tetragonal YTaO4 (yttrium tantalate) [No. 115] | RPBE | harmonic mean of the directional hole effective masses: 1.488 m_0
monoclinic Sc3AlO6 (scandium aluminum oxide) [No. 8] | DFT-LDA | harmonic mean of the directional hole effective masses: 2.401 m_0
tetragonal Ga4AlN5 (gallium aluminum nitride) [No. 119] | GGA-PBE | harmonic mean of the directional hole effective masses: 0.415 m_0
monoclinic MgZnSi2O6 [No. 8], in the unit cell of MgZnGe2O6 | GGA-PBEsol (remark: doubtful) | harmonic mean of the directional hole effective masses: 3.264 m_0
orthorhombic Ta2O5 (tantalum pentoxide) [No. 65], (100) in-plane biaxial strain of +1% | PBE+rVV10L | harmonic mean of the directional hole effective masses: 2.211 m_0
PbZnSSe [Pmm2] | GLLB-SC | harmonic mean of the directional hole effective masses: 0.585 m_0
KBiCl4 (potassium bismuth chloride), ultrathin sheet | GGA-PBE | harmonic mean of the directional hole effective masses: 4.590 m_0
orthorhombic AlB2N3 [No. 36], at p = 8 GPa | optB88-vdW (remark: doubtful) | harmonic mean of the directional hole effective masses: 1.137 m_0
rhombohedral In5GaN6 (indium gallium nitride) [No. 146] | rSCAN | harmonic mean of the directional hole effective masses: 0.140 m_0
trigonal GeBi4Te7 [No. 164], at p = 3 GPa | DFT-LDA | harmonic mean of the directional hole effective masses: 0.041 m_0
tetragonal Ba2TiSnO6 (barium titanium tin oxide) [No. 123], uniaxial strain ε = +1% along [100] | GGA-PBEsol | harmonic mean of the directional hole effective masses: 1.052 m_0 | strain energy: 1.014 meV/atom | uniaxial stress σ (positive in tension): 2.596 GPa
ScGa2AlO6 [R3], R3 order with 54% unlike pairs | r²SCAN (remark: doubtful) | harmonic mean of the directional hole effective masses: 2.215 m_0
orthorhombic GaVO4 (gallium vanadate) [No. 65] | PW91 | harmonic mean of the directional hole effective masses: 1.956 m_0
orthorhombic zinc silicon nitride [No. 33], +1.5% strain along the [100] axis, no transverse cell relaxation | GGA-PBEsol | harmonic mean of the directional hole effective masses: 1.146 m_0 | strain energy: 2.573 meV/atom | uniaxial stress σ (positive in tension): 5.509 GPa
tetragonal CaZrO3 (calcium zirconate) [No. 99] | DFT-LDA | harmonic mean of the directional hole effective masses: 1.587 m_0
rhombohedral LiNbS3 (lithium niobium sulfide) [No. 161], (0001) in-plane biaxial strain of -3% | GGA-PBE | harmonic mean of the directional hole effective masses: 0.644 m_0 | strain energy: 10.06 meV/atom | average in-plane stress (tensile positive): -2.819 GPa